Simulation summary

rhombohedral Ca2LaTaO6 (R-3, #148) by PBEsol (remark: without LO-TO splitting) => highest zone-center phonon 752 cm⁻¹
Cs2Li4Br5Cl (I-42m), at 0.5 GPa by LDA (remark: without LO-TO splitting) => highest zone-center phonon 437 cm⁻¹
monoclinic Ag3NbS2Te2 (C2, #5) by PBEsol (remark: without LO-TO splitting) => highest zone-center phonon 393 cm⁻¹
cubic ordered LiCl0.75Br0.25 (Pm-3m, #221), +2.4% biaxial strain in (001), no Poisson relaxation by WC (remark: without LO-TO splitting) => highest zone-center phonon 321 cm⁻¹
tetragonal Tl2SCl4IBr (I4mm, #107) by LDA (remark: without LO-TO splitting) => highest zone-center phonon 342 cm⁻¹
HfLuB4 (Pmmm) by LDA (remark: without LO-TO splitting) => highest zone-center phonon 818 cm⁻¹
triclinic Sc3CuO6 (P-1, #2), under biaxial strain of -1.5% in the (010) plane by PBEsol (remark: without LO-TO splitting) => highest zone-center phonon 676 cm⁻¹
trigonal Cd3HgSTe3 (P3m1, #156) by Stillinger-Weber (force field) (remark: without LO-TO splitting) => highest zone-center phonon 334 cm⁻¹
Cd4SSeTe2 (P-42m), +2.25% shear strain between [001] and [100] by PET-OMAD-S+D3(BJ) (machine-learned potential) (remark: without LO-TO splitting) => highest zone-center phonon 260 cm⁻¹
PdNiO2 (R-3m), +0.5% biaxial strain in the (0001) plane by r2SCAN (remark: without LO-TO splitting) => highest zone-center phonon 628 cm⁻¹
PbGaAlSe4 (P4/nbm) by MACE-MPA-0 (machine-learned potential) (remark: without LO-TO splitting) => highest zone-center phonon 355 cm⁻¹
SrMgZnGa2 (I-4m2) by PBEsol (remark: without LO-TO splitting) => highest zone-center phonon 248 cm⁻¹
rhombohedral HgGa4As4S (R3m, #160) by PBEsol (remark: without LO-TO splitting) => highest zone-center phonon 347 cm⁻¹
monoclinic TaNbAsP (Pc, #7), under biaxial strain of +0.5% in the (010) plane by PBEsol (remark: without LO-TO splitting) => highest zone-center phonon 376 cm⁻¹
triclinic Nb2TiSnS8 (P-1, #2), uniaxially strained by -1.5% along [001] by rVV10 (remark: without LO-TO splitting) => highest zone-center phonon 325 cm⁻¹
orthorhombic Nb2Cu3 (Immm, #71), constrained to the Nb2Pd3 lattice by PBEsol (remark: without LO-TO splitting) => highest zone-center phonon 184 cm⁻¹
Zr3TaC (Pm-3m) by PBEsol (remark: without LO-TO splitting) => highest zone-center phonon 536 cm⁻¹
orthorhombic Ca2Y2AgAuTe6 (Amm2, #38), under biaxial strain of +1% in the (001) plane by r2SCAN (remark: without LO-TO splitting) => highest zone-center phonon 177 cm⁻¹
cubic Mn4Co4BiSb3 (P-43m, #215) by PBEsol (remark: without LO-TO splitting) => highest zone-center phonon 260 cm⁻¹
tetragonal BaTa2O6 (P4/mmm, #123), constrained to the SrTa2O6 lattice by r2SCAN (remark: without LO-TO splitting) => highest zone-center phonon 948 cm⁻¹
Hg2Mg3S5 (R3m) by r2SCAN (remark: without LO-TO splitting) => highest zone-center phonon 390 cm⁻¹
tetragonal YHfZn4 (P4/mmm, #123) by PBEsol (remark: without LO-TO splitting) => highest zone-center phonon 190 cm⁻¹
L12 Mn3Ge (Pm-3m, #221), under biaxial strain of +1% in the (001) plane by HSEsol (remark: doubtful; without LO-TO splitting) => highest zone-center phonon 229 cm⁻¹
rhombohedral Ta2MoN3 (R32, #155) by HISS (remark: without LO-TO splitting) => highest zone-center phonon 620 cm⁻¹